Computed values

| Crystal | Theory | Remark | Result |
|---|---|---|---|
| GdSi on an AlAs(001) substrate | r²SCAN with HSE06 band edges | this method failed a lab check: a barrier's change between two contacts on one III–V crystal; this method failed a lab check: a barrier's change between two nitrides or other such compounds on Si or Ge; 4f levels left out | ΦBn 0.39 eV; ΦBp 1.60 eV |
| HfRu(100) on NiSi3P4(100) | r²SCAN+rVV10 with HSE06 band edges | this method failed a lab check: a barrier's change between two metals on one substrate | ΦBn 0.58 eV; ΦBp 0.33 eV |
| LaNi3 on a CdZnTe2(001) substrate | r²SCAN with HSE06 band edges | this method failed its lab check | ΦBn 0.13 eV; ΦBp 1.35 eV |
| Sb(0001) on Ta2O5(111) (B-type pentoxide structure) | r²SCAN+rVV10 with HSE06 band edges | - | ΦBn 1.47 eV |
| Ir on a CdTe(110) substrate | r²SCAN with HSE06 band edges | this method failed a lab check: a barrier's change between two contacts on one III–V crystal; this method failed a lab check: a barrier's change between two nitrides or other such compounds on Si or Ge | ΦBn 0.02 eV; ΦBp 1.23 eV |
| Ni3Sn4 on a c-BN(001) substrate | r²SCAN with HSE06 band edges | this method failed its lab check | ΦBn 3.26 eV; ΦBp 2.52 eV |
| TiSi2 on Si(111), with segregated Se | r²SCAN with HSE06 band edges | this method failed its lab check | ΦBn 0.43 eV; ΦBp 0.69 eV |
| amorphous Mg0.6La0.4O1.2 in contact with single-layer MoS2 | r²SCAN with hybrid band edges | a learned potential made the glass; this method failed its lab check | CBO (barrier for electrons) 3.399 eV; VBO (barrier for holes) -0.094 eV |
| Yb3Si5 on an InGaP2(001) substrate | r²SCAN with HSE06 band edges | this method failed a lab check: a barrier's change between two contacts on one III–V crystal; this method failed a lab check: a barrier's change between two nitrides or other such compounds on Si or Ge | ΦBn 0.18 eV; ΦBp 1.55 eV |
| R-3m PdCoO2(01-12) on P21/m HfSe3(001) | r²SCAN+rVV10 with HSE06 band edges | this method failed a lab check: a barrier's change between two metals on one substrate | ΦBn 0.51 eV; ΦBp 0.32 eV |
| Ni2Si on a Ga2AsSb(110) substrate | r²SCAN with HSE06 band edges | this method failed a lab check: a barrier's change between two contacts on one III–V crystal; this method failed a lab check: a barrier's change between two nitrides or other such compounds on Si or Ge | ΦBn 0.10 eV; ΦBp 0.31 eV |
| Ni3C(01-12) on AlF3(11-20) | r²SCAN+rVV10 with HSE06 band edges | this method failed a lab check: a barrier's change between two metals on one substrate | ΦBn 2.79 eV; ΦBp 7.96 eV |
| Y3Si5 on Ga2AsSb(001) | r²SCAN with HSE06 band edges | this method failed a lab check: a barrier's change between two contacts on one III–V crystal; this method failed a lab check: a barrier's change between two nitrides or other such compounds on Si or Ge | ΦBn -0.24 eV; ΦBp 0.65 eV |
| Er(10-10) on TiO2(112) (I4_1/amd) | r²SCAN+rVV10 with HSE06 band edges | this method failed a lab check: a barrier's change between two metals on one substrate; 4f levels left out | ΦBn 0.15 eV; ΦBp 3.45 eV |
| Cu(001) bonded to ZnTiO3(10−14) (ilmenite structure) | r²SCAN+rVV10 with HSE06 band edges | - | ΦBn 1.63 eV |
| Ir(001) bonded to Y2Si2O7(110) (thortveitite structure) | r²SCAN+rVV10 with HSE06 band edges | - | ΦBn 2.93 eV |